ordered MoTe0.25S0.25Se1.5 (#8) by DD-r²SCANH -> calculated band gap 1.13 eV